First-principles data

Task: estimate the DFT-PBEsol result for ordered Cs₂Te₁.₅Se₁.₅ (space group P1, triclinic).
Answer: energy of mixing from Cs2Te3 and Cs2Se3 in the Cmc21 structure -34.30 meV/atom